DFT results

Y3BiTe2 (C2/m) / GGA-PBEsol (remark: doubtful: it relaxed to a cell whose proportions differ from the given one's by over 8%) / density of states within about 0.2 eV of the Fermi level 0.481 states/eV per atom / shear modulus (Hill average) 30.46 GPa / Young's modulus (Hill average) 79.11 GPa / Poisson's ratio (Hill average) 0.299 / longitudinal speed of sound in a polycrystal 3.889 km/s / transverse speed of sound in a polycrystal 2.084 km/s
Ni8P (I4/mmm), (100) surface, 10.9 Å film / HSE12s (remark: doubtful: it includes the strain energy of another functional's geometry) / surface energy 0.36 J/m2
SrSiV2O8 (P-3), (10-10) surface, 9.2 Å film / GGA-PBEsol / electron affinity 5.63 eV
ZnIn5As5Sb (Fmm2), far pair / r²SCAN / calculated gap between filled and empty levels 0.000 eV
MgPb4S4Se (Imm2) / GGA-PBEsol / hole mass (harmonic mean over directions) 0.226 m_e
Pb3Se2Te (P2/m), (110)-oriented surface, 7.6 Å film / PET-OMAD-S (machine-learned potential) / surface energy 0.42 J/m2
Rb-K-Sn-Bi compound RbKSn2Bi2 (P3m1), neutral bismuth interstitial (Bi_i), 24-atom cell, from the pure elements / r²SCAN / defect formation energy 1.49 eV
tetragonal calcium tungstate, rhodium substituting for tungsten (Rh_W), 25% Rh / PBEsol+SOC / net spin moment of the cell 1.002 μB / largest spin moment on one atom 0.396 μB / largest orbital moment on one atom, in size 0.045 μB
zircon (ZrSiO4), gallium substituting for silicon (Ga_Si), 1 in 6 / r²SCAN / lattice constant a 6.637 Å / lattice constant c 6.083 Å / mean distance from the doped site to its 4 nearest neighbours 1.793 Å / change in volume per atom 1.973 %
La-Pt-Pd compound La2PtPd, (11-20)-oriented film, about 8 Å thick ({110} on the underlying cubic axes) / HSE / calculated band gap 0.00 eV
IrPt3Sb8 (iridium platinum antimonide) (R-3), (0001)-oriented surface, 3.7 Å film / r²SCAN / density of states within about 0.2 eV of the Fermi level 0.438 states/eV per atom
LaZnSbS (R-3m), Sc substituting for La, 1 in 8 / r²SCAN / lattice constant a 4.570 Å / lattice constant c 35.27 Å / mean distance from the doped site to its 4 nearest neighbours 2.485 Å / change in volume per atom -1.565 %
Sn2HfSiO6 (R3), ultrathin sheet, 1 layer / DFT-LDA / calculated band gap 3.65 eV
CaH4SeO6 (C2/c), sulfur substituting for oxygen (S_O) (next to 2 H and 1 Se), 1 in 12 / RS-DDH / calculated widest gap near the Fermi level 6.133 eV / calculated gap between filled and empty levels 6.133 eV
Zr-Rh-Sn compound ZrRhSn (P-62c) / GGA-PBEsol / density of states within about 0.4 eV of the Fermi level 0.415 states/eV per atom
ScGaAl2N4 (scandium gallium aluminum nitride) (Pm) / GGA-PBEsol / mean electronic relative permittivity 5.562 / long-wavelength refractive index (mean over directions) 2.358